DFT results

At the DFT (r2SCAN) level, CaPd4CuSn2 [R-3m] shows a cell volume per atom of 18.0 Å^3/atom.
At the hybrid DFT (HSE06) level, MgNi2O4 [Cm] shows a theoretical smallest direct band-gap energy E_g,dir of 1.61 eV.
According to r2SCAN+rVV10, C9H6FNO3S [P-1] has a hole effective mass at 3° from the b axis of 2.6 m₀, a hole band mass in a direction inclined at 8° to [100] of 9.4 m₀ and a hole effective mass at 5° from the normal to the ab plane of 43 m₀.
At the DFT (r2SCAN) level, Zn5GaAl2 [Pbam] shows a wavelength of the dip in R(λ) of 580 nm and a reflectance at the dip minimum of 77 %.
According to r2SCAN+U, RbCeNiF6 [P-31c] has a m_e* (DOS) of 48 m₀, an effective density of states in the conduction band at room temperature of 8.3e+21 per cm³, an energy of the next same-spin conduction band above the lowest conduction band of 0.00 eV, an E_CBM(opposite spin) − E_CBM of 0.12 eV, a valence band DOS mass of 35 m₀ and an effective valence band density of states (300 K) of 5.1e+21 per cm³.
According to r2SCAN+rVV10, Rb3PmTb2Te6 [C2/m] has an electron effective mass along the a axis of 0.42 m₀, an electron effective mass along b of 0.42 m₀ and an effective mass of electrons along the ab-plane normal of 0.72 m₀.
At the DFT (r2SCAN) level, Ba4RuRe2O12 [R-3m] shows an effective mass of holes in the a–b plane of 1.3 m₀.
According to DFT (r2SCAN), Pd12Ag3Sb [P4/mmm] has a shortest Pd–Ag distance of 2.79 Å, a nearest-neighbour Pd–Pd distance of 2.79 Å and a shortest Pd–Sb distance of 2.79 Å.